First-principles data

crystal, space group, system, theory, remark, ΔE_sub [eV]
Au7AgSn2Sb2, #12, "Ge replacing Sn, 1 out of 8", MACE-MPA-0 (machine-learned potential), -, 0.31
A15 Ta3Au, -, "Ir replacing Au, 1 out of 8", r²SCAN+SOC, -, -1.83
Ru4Zn2GaGe, #123, "Si replacing Ge, 1 out of 4", HSE06, doubtful: it includes the strain energy of another functional's geometry, -0.79
MgCuSnS4, #74, "Zn replacing Mg, 1 out of 4", r²SCAN+SOC, doubtful: it includes the strain energy of another functional's geometry, 1.67
InGa2PAs2, #8, "S replacing As (next to 3 Ga and 1 In), 1 out of 12", PET-OMAD-S+D3(BJ) (machine-learned potential), -, -0.71
alpha-cobalt, #194, "substitutional As, 1 out of 36", r2SCAN, -, 0.10
HfTaVC2, #160, "Si replacing C (next to 3 Ta and 3 V), 1 out of 14", PET-MAD-S 1.6 (machine-learned potential), -, 2.55
MgP4 (magnesium tetraphosphide), #2, "As replacing P (4-fold site), 1 out of 24", PBEsol, -, 0.28
K2NaInP2, #15, "S replacing P, 1 out of 8", r2SCAN, doubtful: it includes the strain energy of another functional's geometry, -0.45
MgMnP, #129, "Ag replacing Mg, 1 out of 8", r²SCAN+rVV10, -, 1.14
TaNb2Fe8Al, #156, "Cu replacing Fe (site 2 of 4), 1 out of 24", PET-OMat-S (machine-learned potential), -, 0.43
Mo2FeB2 (molybdenum iron boride), #127, "Ga replacing B, 1 out of 12", r2SCAN, -, 2.63
PdCu6Zn, #187, "Ag replacing Zn, 1 out of 6", r2SCAN, -, 0.58
Hf3Ge2, #127, "Ni replacing Hf (4-fold site), 1 out of 18", r²SCAN+rVV10, doubtful: it includes the strain energy of another functional's geometry, 1.80
vacancy-ordered double perovskite cesium tellurium bromide, -, "Cl replacing Br, 1 out of 24", PBEsol+D3, -, -0.11
K2PbO3, Cmc21, "N substituting for O (next to 2 Pb), 1 in 18", LDA, doubtful: it includes the strain energy of another functional's geometry, 4.65
CaGa4O7, #15, "Ti replacing Ga (site 2 of 2), 1 out of 8", PBEsol, doubtful, -1.79
MnTi3C2As2, P3m1, "N substituting for C (next to 3 Mn and 3 Ti), 1 in 8", r²SCAN+rVV10, doubtful: it includes the strain energy of another functional's geometry, -1.48
ScTiNi, P-62m, "Nb substituting for Sc, 1 in 9", r²SCAN+SOC, doubtful: it includes the strain energy of another functional's geometry, 0.94
InGa3Se3S, -, "Fe replacing Ga (next to 1 In, 1 S and 2 Se) in a sheet, 1 out of 12", r2SCAN, -, 1.52
Ba2Ca2As2O, #139, "Ge replacing As, 1 out of 10", PBEsol, -, 2.23
Ga2AsSb, P1, "Sn substituting for Ga (site 4 of 4), 1 in 16", PET-MAD-S 1.6 (machine-learned potential), -, 0.81
W2Cr2CN3, #187, "B replacing C, 1 out of 4", HSE06, -, -0.66
Cd3ZnS3Te, P1, "Sb substituting for Cd (site 2 of 6), 1 in 12", PBEsol, doubtful, 2.06